Computed values

β-trilithium tantalate, -3% axial strain in the [100] direction | DFT (PBEsol) (remark: doubtful) | conduction-band effective mass: 1.60 m_0